DFT results

## CuAlSe2 [P42/m]
HSE06 results
calculated widest gap near the Fermi level: 3.773 eV
calculated gap between filled and empty levels: 3.773 eV
lab value: CuAlSe2 (chalcopyrite, I-42d): band gap 2.7 eV (direct)

## beryllium hydride (BeH2) [I-42d, no. 122], (110)-oriented surface, 5.6 Å thick film
PBEsol results
calculated smallest direct gap: 3.885 eV

## Fe3Co8Pd2 [C2/m, no. 12]
PBEsol results
energy of formation: 0.05 eV/atom

## ZrInSb2 [Amm2], neutral H interstitial, 24-atom cell
BLYP results
density of states within about 0.4 eV of the Fermi level: 0.355 states/eV per atom

## Mn2Rh6B [Fm-3m, no. 225], neutral native B interstitial, 36-atom cell, chemical potentials of the pure elements
SevenNet-l3i5 (machine-learned potential) results
defect formation energy: -0.26 eV

## D019 Co3Pt, neutral B at an interstitial site, supercell size: 24 atoms
PBEsol results
largest shift of a host atom: 0.147 Å

## KAgF4 [I4/mcm], Au substituting for Ag, 1 in 4
HSE06 results
calculated widest gap near the Fermi level: 3.515 eV
calculated gap between filled and empty levels: 3.515 eV

## W2Mo [Cmmm, no. 65], neutral missing W atom (next to 4 Mo and 4 W), W-rich case, periodic cell with 24 atoms
r2SCAN results
defect formation energy: 3.66 eV

## MgIn2Ga [I-4m2, no. 119]
SevenNet-l3i5 (machine-learned potential) results
volume: 23.5 Å³/atom

## CsRbH2Cl4 [I422, no. 97]
HSE06 results
elastic constant C44: 4.41 GPa
Poisson's ratio (Hill average): 0.303
longitudinal speed of sound in a polycrystal: 2.702 km/s
transverse speed of sound in a polycrystal: 1.435 km/s
elastic Debye temperature: 154.8 K

## Mn3Au4 [I4/mmm, no. 139]
r2SCAN results
remark: not the ground state
volume: 16.9 Å³/atom

## LaCuSe2 [P21/c], Sb substituting for Se (3-fold site), 1 in 16
r2SCAN+D3(BJ) results
remark: doubtful: it includes the strain energy of another functional's geometry
substitution energy: 2.26 eV

## TlPbBr3 [Cmcm], (110) surface, 12.4 Å film
LDA results
ionization energy: 6.49 eV

## BiSb7O14 [P1, no. 1]
PBEsol results
median energy of the optical transitions: 5.998 eV

## Zr6VGa2 (10-10) surface [P-62m, no. 189], 19.6 Å thick film
PBEsol results
work function: 3.65 eV

## HfPd2Si2 [I4/mmm]
PET-MAD-S 1.6 (machine-learned potential) results
lowest optical phonon at the zone centre (negative if imaginary): 87.93 cm⁻¹